First-principles data

When Ba2SnTiO6 [P4/mmm] (started as Pmm2) is calculated with WC, the relative energy vs. the P4/mmm polymorph is 0.00 meV atom⁻¹. We ran MEAM (force field) on iron platinum [R-3m] and found that its relative energy vs. the P4/mmm polymorph is 161.7 meV atom⁻¹.